crystal & space group & functional & distance to the next valence band [eV] \\
\hline
Na$_3$AgBr$_4$ & Pm$\bar{3}$m & r2SCAN+rVV10 & 0.00 \\
FrRbAg$_2$Te$_2$ & P$\bar{3}$m1 & r2SCAN+rVV10 & 0.00 \\
RbYHgO$_3$ & P2$_1$/m & DFT (r2SCAN) & 0.01 \\
Rb4PtO2 & R-3m & r2SCAN+rVV10 & 0.00 \\